Computed values

cubic PtCu26 (Fm-3m) / r²SCAN / density: 9.78 g cm⁻³ / E_hull (compound itself excluded from the hull): 2 meV/atom / cohesive energy per atom: 3.98 eV atom⁻¹ / N(EF): 0.33 per eV per atom
tetragonal LiSn3 (I4/mmm) / r²SCAN+rVV10 / density: 6.22 g cm⁻³ / E_hull (compound itself excluded from the hull): 98 meV/atom / cohesive energy per atom: 3.08 eV atom⁻¹ / N(EF): 0.36 per eV per atom
trigonal BaTa2O6 (P-31m) / r²SCAN / density: 7.01 g cm⁻³ / E_hull (compound itself excluded from the hull): 16 meV/atom / cohesive energy per atom: 7.12 eV atom⁻¹ [experiment: BaTa2O6 (hexagonal, P6/mmm): density = 7.65 g/cm³ (experimental density)]
tetragonal CoGa3 (P42/mnm), spin polarization neglected / r²SCAN / density: 7.28 g cm⁻³ / cohesive energy per atom: 3.49 eV atom⁻¹ / N(EF): 0.196 per eV per atom